[HISS] LaZnGa3 (space group #11): calculated band gap = 0.0 eV
[HSE06 hybrid DFT] Ba4LaO5 (space group I4): calculated band gap = 0.0 eV
[GGA-PBEsol] LiNbO3-type LiReO3, (11-20) surface, 10.1 Å film: calculated band gap = 0.0 eV
[WC] Y6PbGeC2 (space group #225): calculated band gap = 0.0 eV
[r2SCAN meta-GGA] BaNiRuGe2 (space group #119), (100) surface, 6.1 Å film: calculated band gap = 0.0 eV
[HSEsol] Ti4Ni2P3 (space group #38): calculated band gap = 0.0 eV
[GGA-PBEsol] Ti2Ga3 (space group #83), (110) surface, 4.4 Å film: calculated band gap = 0.0 eV
[HSE06 hybrid DFT] orthorhombic Co2Si: calculated band gap = 0.0 eV; vs observed: band gap 0 eV (metallic, no gap)
[HISS] Y5RhAu4 (space group #123): calculated band gap = 0.0 eV
[HSE06 hybrid DFT] BaAlGaO4 (space group #173): calculated band gap = 5.3 eV
[HSE06 hybrid DFT] Ti3TaCoAl5 (space group #99), (110) surface, 4.0 Å film: calculated band gap = 0.0 eV
[HSE12s] SrTaF7 (space group P21/m), (010) surface, 7.2 Å film: calculated band gap = 8.6 eV